When HfZr6GeO16 (C2) is calculated with MACE-MPA-0 (machine-learned potential), the formation energy is -3.3 eV per atom.

When AlIn2Cu3O6 (C2/m) is calculated with RPBE, the calculated smallest direct gap is 1.209 eV.

We ran GGA-PBEsol on cubic perovskite cesium cadmium fluoride and found that its volume is 18 Å³ per atom.

Experiment gives Al0.25Ga0.75N (alloy, amorphous) an optical gap of 4.1 eV (film, from transmission cutoff near 300 nm, UV-visible transmission). We ran HSE06@PBE on AlGa3N4 (Pm) (+1.2% uniaxial strain along [010]) and found that its calculated band gap is 3.7 eV.